1. scheelite-type yttrium vanadate [I4_1/a], Fe_V defect, 1 in 4: AK13 total magnetic moment per cell 3 Bohr magnetons, maximum spin magnetic moment on a single atom 2.283 Bohr magnetons
2. SrThBr6, S_Br defect (next to 2 Th) in a sheet, 1 in 24: PBEsol total magnetic moment per cell 1 Bohr magnetons, maximum spin magnetic moment on a single atom 0.575 Bohr magnetons
3. NaAgCl6 [P-1], neutral Li interstitial, 32-atom cell: rVV10 total magnetic moment per cell 1 Bohr magnetons, maximum spin magnetic moment on a single atom 0.221 Bohr magnetons
4. HfGeO4 (hafnium germanate) [C2/c], Ta_Hf defect, 1 in 4: PBEsol+SOC total magnetic moment per cell 0.989 Bohr magnetons, maximum spin magnetic moment on a single atom 0.674 Bohr magnetons, largest magnitude of the atomic orbital moment μL 0.194 Bohr magnetons